crystal, symmetry, theory, DOS near EF (about ±0.2 eV) [states/eV per atom]
TaIn, P2_13, r2SCAN+SOC, 0.762
Zr3IrZnNiAl3, P-6, TPSS, 0.403